Simulation summary

When a freestanding (101)-oriented monoclinic HfO₂ (P21/c) thin film with a thickness of 8 cation layers (clean surface) is calculated with r²SCAN+rVV10 (remark: not checked against measurements), the mean bond length in cation layer 1 (counted from the surface, mean of both faces) is 2.021 Å, the mean bond length in cation layer 2 (counted from the surface, mean of both faces) is 2.106 Å, the mean bond length in cation layer 3 (counted from the surface, mean of both faces) is 2.122 Å and the mean bond length in cation layer 4 (counted from the surface, mean of both faces) is 2.124 Å.